First-principles data

Compound & System & Method & Zn height above the topmost atoms of the clean surface [Å] & Zn off-centering distance [Å] & Nearest Zn–N separation [Å] & Nearest Zn–Ta separation [Å] & Partial charge on Zn from Bader analysis [e] & Largest shift in a host atom's position [Å] \\
\hline
single Zn_N substitution 0.8 Å below the N-terminated (10-11) surface of ε-TaN & Zn shifts off the site during geometry optimization & rev-vdW-DF2 & 0.71 & 1.66 & 2.19 & 2.65 & -0.16 & 0.15 \\